Simulation summary

| crystal | system | method | remark | isotropic ⁶⁹Ga hyperfine coupling a [MHz] | axial ⁶⁹Ga hyperfine coupling b (A∥ = a + 2b) [MHz] |
|---|---|---|---|---|---|
| GaN | Mn–P complex (MnGa–PN), charge 0, spin 2, about C3v symmetry, nucleus: Ga with 3 N at 1.93 to 1.94 Å and 1 P at 2.24 Å, 3.74 Å from the atom with the most spin, mean of 3 alike | PBEsol on HSE06 geometries | the isotropic part lacks core polarization | 15.1 | 1.59 |